Simulation summary

When Ni3Sn2Sb2 (space group Cm) ((001) in-plane biaxial strain of -1.6%) is calculated with PET-OMat-S (machine-learned potential), the volume is 18 Å³ per atom. When YGaAlN3 (space group Imm2) ((001) in-plane biaxial strain of +1.6%) is calculated with DFT-PBEsol, the volume is 11 Å³ per atom.